First-principles data

Task: estimate the ωB97X-D3(BJ) result for gaseous Ti(C5Me5)H3⁺ (doublet, rearranged, cation of: trihydrido(pentamethylcyclopentadienyl)titanium).
Answer: Ti Hirshfeld charge 0.50 e and Ti Hirshfeld spin population 0.88